Calculated properties

Compound, Space group, Case, Method, Remark, Result
LaCoIn5, P4/mmm, -, vdW-DF-C09, -, D(E) averaged from about 0.2 eV below to about 0.2 eV above EF 0.404 states/eV per atom
CsCl-type CoSi, -, uniaxially strained by -0.5% along [001], PBEsol, -, "D(E) averaged from about 0.2 eV below to about 0.2 eV above EF 0.897 states/eV per atom; avg. Fermi velocity vF 2.588 10⁵ m/s; spin polarization around the Fermi energy -52.42 %; largest single-site spin moment (m_max) 0.473 μ_B; E(ε) − E(0) -0.154 meV per atom; σ (uniaxial, tension positive) 0.403 GPa"
Nb3MoO6, R3, -, LDA+U, -, D(E) averaged from about 0.2 eV below to about 0.2 eV above EF 0.617 states/eV per atom
LaNiO3, Imma, applied [010]–[001] shear of +0.75%, AM05, -, D(E) averaged from about 0.2 eV below to about 0.2 eV above EF 0.389 states/eV per atom
MgScGa, P6_3/mmc, -, N12, -, D(E) averaged from about 0.2 eV below to about 0.2 eV above EF 0.269 states/eV per atom
rock-salt BiSe, -, -, TPSS, -, D(E) averaged from about 0.2 eV below to about 0.2 eV above EF 0.733 states/eV per atom; avg. Fermi velocity vF 9.331 10⁵ m/s
BaAuInGe2, I4mm, -, OFR2, -, D(E) averaged from about 0.2 eV below to about 0.2 eV above EF 0.363 states/eV per atom
D022 VNi3, -, -0.75% isotropic strain within the (001) plane, TM, -, D(E) averaged from about 0.2 eV below to about 0.2 eV above EF 0.654 states/eV per atom; avg. Fermi velocity vF 2.781 10⁵ m/s; E(ε) − E(0) 1.433 meV per atom; avg. in-plane stress (+ = tension) -2.323 GPa
BaGa2, I4_1/amd, -, PBEsol+SOC, -, D(E) averaged from about 0.2 eV below to about 0.2 eV above EF 1.158 states/eV per atom
MoRu7, P-6m2, -, PBEsol, -, D(E) averaged from about 0.2 eV below to about 0.2 eV above EF 0.861 states/eV per atom; shear modulus (VRH average) 193.0 GPa; E_Hill 485.8 GPa; elastic modulus C11 587.4 GPa; elastic modulus C12 216.5 GPa; elastic modulus C13 186.2 GPa
LaScTe, P4/nmm, -, r²SCAN, "doubtful: the average over energy may be far from the value at the Fermi level itself, and can even change the other way", D(E) averaged from about 0.2 eV below to about 0.2 eV above EF 0.826 states/eV per atom
Ni2AgAl3, Cmmm, -, r²SCAN+rVV10, -, D(E) averaged from about 0.2 eV below to about 0.2 eV above EF 0.292 states/eV per atom
Ti2WRh, P4/mmm, -, PBEsol, -, D(E) averaged from about 0.2 eV below to about 0.2 eV above EF 0.652 states/eV per atom; avg. Fermi velocity vF 3.778 10⁵ m/s; shear modulus (VRH average) 80.46 GPa; E_Hill 214.1 GPa; elastic modulus C11 296.2 GPa; elastic modulus C12 193.2 GPa
YPtAuAg, I-4m2, "+1% uniaxial deformation along [001], cell otherwise fixed", r²SCAN+rVV10, -, "D(E) averaged from about 0.2 eV below to about 0.2 eV above EF 0.386 states/eV per atom; avg. Fermi velocity vF 5.641 10⁵ m/s; E(ε) − E(0) 1.140 meV per atom; σ (uniaxial, tension positive) 1.994 GPa"
BaAgSn3, I4mm, -, PBEsol, -, D(E) averaged from about 0.2 eV below to about 0.2 eV above EF 0.267 states/eV per atom
La2AuCuGe2, P3m1, -, PBEsol, -, D(E) averaged from about 0.2 eV below to about 0.2 eV above EF 0.438 states/eV per atom; shear modulus (VRH average) 42.69 GPa; E_Hill 109.7 GPa; elastic modulus C11 170.8 GPa; elastic modulus C12 66.26 GPa; elastic modulus C13 64.09 GPa
PbTe3, P4/mmm, -, MS-PBEl, "doubtful: the k-mesh, or the interpolation on it, may be too coarse", D(E) averaged from about 0.2 eV below to about 0.2 eV above EF 0.414 states/eV per atom; avg. Fermi velocity vF 11.12 10⁵ m/s
TaCr2, Fd-3m, -2% uniaxial strain along [111], PBEsol, -, "D(E) averaged from about 0.2 eV below to about 0.2 eV above EF 1.001 states/eV per atom; E(ε) − E(0) 4.016 meV per atom; σ (uniaxial, tension positive) -4.891 GPa"
LaSc3S4, Pm-3m, -, WC, -, D(E) averaged from about 0.2 eV below to about 0.2 eV above EF 0.560 states/eV per atom
CaRhAl5, P4/mmm, -, r²SCAN, -, D(E) averaged from about 0.2 eV below to about 0.2 eV above EF 0.305 states/eV per atom
WTi2S5Te, P3m1, -, r²SCAN+D3(BJ), -, D(E) averaged from about 0.2 eV below to about 0.2 eV above EF 0.505 states/eV per atom; spin polarization around the Fermi energy -0.97 %; largest single-site spin moment (m_max) 0.132 μ_B
ordered Zn0.5Cd0.5O, P4/mmm, uniaxially strained by +1.2% along [001], vdW-DF2, -, "D(E) averaged from about 0.2 eV below to about 0.2 eV above EF 0.147 states/eV per atom; E(ε) − E(0) 0.316 meV per atom; σ (uniaxial, tension positive) 1.044 GPa"
W2NiPt, Pmmm, in the W2RuPt lattice, optB88-vdW, -, D(E) averaged from about 0.2 eV below to about 0.2 eV above EF 0.927 states/eV per atom; avg. Fermi velocity vF 3.021 10⁵ m/s
RhAuSn2, P-3m1, -, AM05, -, D(E) averaged from about 0.2 eV below to about 0.2 eV above EF 0.448 states/eV per atom